Simulation summary

| Compound | Symmetry | System | Method | Remark | Result |
|---|---|---|---|---|---|
| gaseous Zr(OMe) | - | name: methoxozirconium | binary-encounter-Bethe (BEB) theory on G0W0 levels//ωB97X-D3(BJ) | not checked against measurements | total electron impact ionisation cross-section at 50 eV 11.9 Å²; total electron impact ionisation cross-section at 70 eV 11.9 Å²; total electron impact ionisation cross-section at 100 eV 11.1 Å²; total electron impact ionisation cross-section at 200 eV 8.51 Å²; total electron impact ionisation cross-section at 500 eV 4.91 Å²; total electron impact ionisation cross-section at 1000 eV 2.96 Å² |
| bare TiN(100) surface | - | one impact of a neutral 5 eV O atom, normal incidence, aim offset 0.1 Å from the highest Ti atom, miss distances 0.10 Å from Ti at 0.2 Å depth and 0.10 Å from N at 2.2 Å depth, slab 0 K, depth below the host's highest atom, negative above | r²SCAN molecular dynamics | the total energy wasn't well conserved; one trajectory, not a mean | potential energy gain after 1.1 fs -0.34 eV; potential energy gain after 8.7 fs -1.62 eV; potential energy gain after 15.4 fs -4.40 eV; potential energy gain after 22.5 fs 4.39 eV; potential energy gain after 25.3 fs -2.13 eV; potential energy gain after 33.6 fs -1.55 eV |
| clean rhodium (111) surface | - | ordered monolayer of the carboxylic acid C12H22O2 (R-COOH → RCOO* + ½ H2, R = undec-10-enyl), molecules packed at 4.02 per nm², 1 to a cell | optB88-vdW on rev-vdW-DF2 geometries | not checked against measurements; noisy by about 0.05 eV | surface work function prior to functionalisation 5.46 eV |
| non-crystalline GeO₂ | - | reaction Ge-O + CH3OH → Ge-OCH3 + H-O of one molecule with one Ge-O bond, for one 1.77 Å Ge–O bond chosen for its low-energy transition state, attacked Ge coordinated by 4 O, leaving O by 2 Ge, Ge–O–Ge angle 124° | PBE0-D3(BJ) on r²SCAN+rVV10 geometries | a learned potential made the glass | calculated Γ-point band gap of the cell before the molecule is introduced 6.01 eV; calculated Γ-point electronic gap of the cell in the initial state (molecule in place, not yet reacted) 5.74 eV; calculated Γ-point band gap of the cell at the transition state 5.60 eV; calculated Eg (supercell, Γ, product state) 5.53 eV |
| α-TeO₂ | P4₁2₁2, #92 | manganese substitutional on tellurium (Mn_Te) | HSE06 hybrid DFT | this method missed its lab check | lowest thermodynamically stable charge state -2 e |
| bare C54-TiSi2(001) | - | N atom (bonded to C and W) of intact adsorbed W(NtBu)2(NMe2)2, coverage 0.64 per nm² | r²SCAN on r²SCAN+rVV10 geometries | the thin slab distorts; the surface is metastable, as it has a lower form; partly dissociated, with a bond stretched by over 18%; a bond of the surface opens | net Bader charge of the nitrogen atom in the ground state -1.17 e; q_Bader(N) with the core hole (hole charge included) -1.14 e; Bader electrons gained by the adsorbate upon core-hole creation (overestimates the charge transfer) 0.85 |
| PbZrO₃ (lead zirconium oxide) | Pbam, #55 | silver substitutional on zirconium (Ag_Zr) | r²SCAN with HSE06 band edges | less sure for a partly filled d or f shell; the carriers may be the host's own; a charge may not be stable; the host's gap is unsure | charge-state transition level (+/0) referenced to the VBM 0.41 eV; charge-state transition level (+/0) under the CBM 3.44 eV |
| zinc-blende ZnSe | F4̄3m, #216 | indium substitutional on zinc (In_Zn), 1E20 defects/cc, defect charge +1, free-carrier scattering off | PBEsol (partly with r²SCAN force constants) + T-matrix and Boltzmann transport | the same calculation in r2SCAN missed its lab check on dopants that give free carriers; the defect's scattering is probably a little low | lattice thermal conductivity (LTC) at T = 200 K 24.4 W/m·K; lattice thermal conductivity (LTC) at T = 400 K 11.7 W/m·K; lattice thermal conductivity (LTC) at T = 600 K 7.30 W/m·K |